Calculated properties

DFT (r2SCAN) run on orthorhombic RhMo₃B₃ in Cmcm finished: elastic stiffness C11 = 515 GPa, elastic stiffness C12 = 231 GPa, elastic stiffness C13 = 224 GPa, elastic stiffness C22 = 500 GPa, elastic stiffness C23 = 198 GPa, elastic stiffness C33 = 503 GPa
r²SCAN+rVV10 run on trigonal HfNaKBr₆ in P-31c finished: magnitude of the Na quadrupole coupling constant = 0.428 MHz, highest zero-field quadrupole resonance frequency of the Na nuclei = 0.214 MHz, hafnium electric field gradient (V_zz) = -1.30 ×10²¹ V/m², Hf quadrupolar asymmetry parameter η_Q = 0.00, magnitude of the Hf quadrupole coupling constant = 106 MHz, highest zero-field quadrupole resonance frequency of the Hf nuclei = 22.7 MHz
r²SCAN+rVV10 shifted to the HSE06 gap run on triclinic Tl₄GeSiSe₆ in P1 finished: long-wavelength refractive index = 2.85, optical permittivity ε_opt = 8.12, index of refraction at 589 nm = 3.41, birefringence in the long-wavelength limit = 0.259, 589 nm birefringence = 0.632, photon energy at which the direct absorption coefficient reaches 1 μm⁻¹ = 2.10 eV
r²SCAN+U run on orthorhombic potassium trifluoromanganate in Pnma finished: electron DOS mass m_de = 0.52 m₀, effective density of states for electrons at T = 300 K = 9.5e+18 per cm³, energy distance to the next-lowest conduction band with the same spin orientation = 1.48 eV, hole effective mass m_h* = 12 m₀, valence-band density-of-states effective mass = 31 m₀, valence band effective density of states N_v at 300 K = 4.3e+21 per cm³
DFT (r2SCAN) run on orthorhombic Ni₂MgP in Pnma finished: average QTAIM atomic volume of Mg = 5.4 Å3, average QTAIM atomic volume of Ni = 14.2 Å3, average QTAIM atomic volume of P = 16.4 Å3
DFT (r2SCAN) run on trigonal VHf₃C₂As₂ in P3m1 finished: average QTAIM atomic volume of Hf = 12.3 Å3, average QTAIM atomic volume of V = 9.6 Å3, average QTAIM atomic volume of C = 14.1 Å3, average QTAIM atomic volume of As = 22.0 Å3
r²SCAN+U run on rhombohedral MoSc₃O₆ in R-3 finished: shear modulus of elasticity = 74.6 GPa, elastic modulus = 197 GPa, Poisson's ratio = 0.32, mass density = 4.50 g/cm^3, hydrostatic bulk modulus = 185 GPa, universal elastic anisotropy index = 0.13
DFT (r2SCAN) run on Sc5Co2Rh in I4/mcm finished: average net Bader charge per Sc atom = 1.38 e, average net Bader charge per Co atom = -1.93 e, average net Bader charge per Rh atom = -3.03 e